| Compound | Symmetry | System | Method | Remark | Result |
|---|---|---|---|---|---|
| α-Al$_{2}$O$_{3}$ (0001) (hydroxylated, bridging OH: 15.3 nm⁻²) | - | O atom (in Cl2OV; bonded to V; accepting an H bond from O) of the adsorbed product of the step O-H* + VOCl3 → O-VOCl2* + HCl, coverage 0.73 per nm² | r2SCAN+rVV10 | the product may have lower forms | d_O-V 1.58 angstrom; H-to-acceptor distance in the hydrogen bond received from oxygen 2.04 angstrom; perpendicular height above the outermost heavy atom of the adsorbate-free substrate 2.2 angstrom |
| orthorhombic NiSi | Pnma, orthorhombic | unsupported (001) film with a thickness of 1.11 nm, made, 16 atomic layers, both faces Si-terminated and cut 0.59 Å above the next Ni layer, with 5.9 F atoms/nm² adsorbed in an ordered layer on the top face | PBEsol on rescaled r2SCAN geometries | this method missed its lab check on elements' work functions | electron work function W, mean of the top and bottom sides 5.11 eV |